Simulation summary

We ran r2SCAN on a Zn atom (bonded to 4 O; 3.04 Å from the defect) at interstitial H (charge -1; as H on metal; nearest metals In at 1.7 Å, Zn at 3.0 Å, Ga at 3.2 Å, Zn at 3.4 Å and Zn at 3.5 Å) in a-InGaZnO4 cooled at a rate of 270 × 10¹² K/s (remark: such values missed their lab check; a learned potential made the glass; usually not the lowest form at this charge) and found that its quadrupole coupling C_Q of ⁶⁷Zn is -19.8 MHz and its field-gradient asymmetry η is 0.76.
When an In atom (bonded to 6 O; 3.84 Å from the defect) at an O vacancy holding one H (charge -1; as H on metal; the missing O was bonded to 2 In and 2 Zn; nearest metals In at 1.3 Å, In at 1.7 Å, In at 2.8 Å, Zn at 3.8 Å and Ga at 3.8 Å) in amorphous In-Ga-Zn-O (In:Ga:Zn = 3:1:2) is calculated with r2SCAN (remark: not checked against measurements; a learned potential made the glass; metals trap two of the electrons, and in HSE06 such forms are almost never as stable as charge +1; without the cell's charged background, about 0.2 eV higher per unit of positive charge; with the core hole its sign may differ), the initial-state In 1s binding-energy shift (relative to its element's mean in the defect-free film) is -0.03 eV and the initial-state In 1s binding-energy shift (relative to the same atom without the defect) is 0.09 eV.
We ran r2SCAN on an unsupported (110) film with a thickness of 0.64 nm, made of IrAl (space group #221) (3 atomic layers, with 7.9 H atoms/nm² adsorbed in an ordered layer on the top face, 300 K, current along [001], by projection on atomic spheres) and found that its share of the ballistic conductance (on the adsorbed H) is 0.9 %, its share of the ballistic conductance (layer 1 from the top, Al/Ir) is 27.0 %, its share of the ballistic conductance (layer 2 from the top, Al/Ir) is 27.0 % and its share of the ballistic conductance (layer 3 from the top, Al/Ir) is 45.1 %.
When an N atom (bonded to 2 H and C, and to Si of the surface) of intact adsorbed tBuNH2 on bare Si(100) p(2×2) surface with tilted dimers (coverage 0.85 per nm²) is calculated with PBEsol ΔSCF on r²SCAN+rVV10 geometries, the core-level N 1s binding energy (from the vacuum level of the adsorbate-free surface, calibrated to one measured line) is 405.87 eV.
We ran PBE0-D3(BJ)//ωB97X-D3(BJ) on the gas-phase ion-pair formation e⁻ + ZnCl(NC4H8) → ZnCl⁻ + NC4H8⁺ (rearranged) + e⁻ (ligand: pyrrolidino) (remark: not checked against measurements) and found that its thermochemical threshold energy at 0 K is 5.87 eV.
We ran PBEsol at r²SCAN's lattice on a H interstitial defect next to an O interstitial defect in zinc-blende SiGe (an ordered alloy, charge +1, C1 symmetry, local vibrational mode: the 2nd highest of 5 found about its light atoms, a bend or wag of H across its bond to O) (remark: further local modes may be missing) and found that its harmonic wavenumber (64-site cell, one k-point) is 1039 cm-1.
We ran ωB97M-V//r²SCAN+rVV10 on the reaction Cd* + 2 F* → Cd vacancy + CdF2(g) at a top Cd atom (originally bonded to 7 F) on CdF2(111) surface (1.50 nm² cell) (remark: not checked against measurements) and found that its desorption energy of the etch product is 4.73 eV.
We ran harmonic transition-state theory on r²SCAN+rVV10//rev-vdW-DF2 on the reaction cyclo[CCH2CH2CH(O)CHCH2CH2CH]* → cyclo[CCH(O)CH2CH2CCHCH2CH2]* + H* on Rh(111) (remark: the same calculation in rev-vdW-DF2 missed its lab check on barriers; the slab's lower magnetic state isn't used) and found that its log10 of the forward rate constant in s⁻¹ (200 °C) is 12.2, its log10 of the forward rate constant in s⁻¹ (300 °C) is 12.3, its log10 of the forward rate constant in s⁻¹ (400 °C) is 12.5 and its log10 of the backward rate constant in s⁻¹ (300 °C, per site at unit coverages) is 7.5.
When the pre-abstraction complex for NiCl2 + CH3 → NiCl + CH3Cl (gas phase) (doublet) is calculated with ωB97X-D3(BJ) (remark: spin-contaminated), the entropy at 298 K and 1 bar relative to the separated reactants is -127.6 J/(mol K), the Ni-C distance (additional bond between the two reactants) is 1.95 Å, the Ni-C Mayer bond order (additional bond between the two reactants) is 0.84, the total Hirshfeld charge on the first reactant's atoms is -0.14 e and the net spin population on the first reactant's atoms is 1.27.
When arsenic grain-boundary diffusion along the CSL Σ5 (210)[001] symmetric tilt boundary in face-centred cubic copper is calculated with r2SCAN (remark: this method missed its lab check), the activation energy including any defect formation (along [001]) is 0.97 eV.
When the aqueous cleavage of the B-F bond of [B(OH)2F-F]⁻ by water (3 further explicit waters, in pure water, dissociative path) is calculated with PBE0-D3(BJ)/SMD//B3LYP-D4 (remark: this method missed its lab check), the Gibbs energy barrier at 25 °C (largest rise from the reactants or any minimum reached first) is 55.1 kJ/mol and the log10 of the Eyring rate per bond in s⁻¹ (25 °C, in pure water) is 3.1.
We ran r²SCAN + spin-orbit coupling + Boltzmann transport with a constant relaxation time on Pt2NiGe (space group #69) (r2SCAN structure, axes a < b < c) (remark: the same calculation in r2SCAN missed its lab check on Hall coefficients for a constant mean free path; the mean Hall coefficient's sign depends on the scattering that is assumed) and found that its ordinary weak-field Hall coefficient at 295 K (negative if electron-like) (field along a) is 23.8 ×10⁻¹⁰ m³/C, its ordinary weak-field Hall coefficient at 295 K (negative if electron-like) (field along b) is 1.63 ×10⁻¹⁰ m³/C, its ordinary weak-field Hall coefficient at 295 K (negative if electron-like) (field along c) is 10.0 ×10⁻¹⁰ m³/C and its ordinary weak-field Hall coefficient at 295 K (negative if electron-like) (averaged over directions) is 11.8 ×10⁻¹⁰ m³/C.